Computed values

r2SCAN+rVV10 gives Zr₂Te₅ (zirconium telluride) (Pmma, No. 51) a magnetization M of 0.00 Bohr magnetons per atom. r2SCAN+rVV10 predicts that Ti2SiS5 (C2/m) (remark: the magnetic order is undecided) has a maximum local magnetic moment of 0.28 Bohr magnetons, a μ0M of 0.04 T, an abs((N_↑ − N_↓)/(N_↑ + N_↓)) at EF of 30 % and a lowest energy among non-FM spin configurations, referenced to FM of -1 meV per magnetic atom. r2SCAN gives InRhTiO₅ (indium rhodium titanium oxide) (P1, No. 1) a volume of 11.7 Å³ per atom. r2SCAN+U gives copper oxysulfate (C2/c, No. 15) a density ρ of 4.60 g/cm³. As measured, Cu2O(SO4) (dolerophanite, C2/m) has a density of 4.171 g/cm³ (298 K, X-ray diffraction).